Computed values

With r2SCAN+rVV10, we obtain for the reaction O-H* + SiMe4 → O-SiMe3* + CH4 (first ligand exchange) on hydroxylated Al2O3(0001) of the α phase, with 15.3 bridging OH groups per nm² (A_cell = 1.37 nm²) a product bond length r(Si–O) for the newly formed bond of 1.71 Å.